Computed values

Within PBE, LuCu6Al6 (Immm) (+1.6% biaxial strain in the (001) plane) is found to have a longest Cu–X distance (X = first-shell neighbor) of 2.766 Å and an out-of-plane strain ε⊥ for the (001) orientation of -0.828 %.
ZrMoN₂ (C2/m) (-0.8% biaxial strain in the (001) plane) was studied in PET-MAD-S 1.6 (machine-learned potential), where its V/N equals 11.2 Å^3/atom.
A two-dimensional crystal of HfTiSiGeTe₈ was studied in r2SCAN (remark: doubtful), where its ionization energy equals 4.90 eV.
ZrO2 (P42/nmc) was studied in PBEsol, where its ΔEf equals -3.53 eV per atom. When ZrO2 (baddeleyite, P21/c) is measured, the formation enthalpy is -1097.5 kJ/mol (298.15 K).
NbSi₃C₄ (P3m1) was studied in PET-OMat-S (machine-learned potential), where its ΔEf equals -0.04 eV per atom.
Within PBE, Na₂Sn₂O₃ (R3̄m) is found to have a V/N of 18.8 Å^3/atom.
NaLaZr₂O₆ (P4/mmm) was studied in r2SCAN, where its V/N equals 13.9 Å^3/atom.
WMoTe₄ (P6̄m2) was studied in LDA, where its wavenumber of the lowest-lying optical phonon at the Brillouin zone centre (negative if imaginary) equals 27.76 cm⁻¹.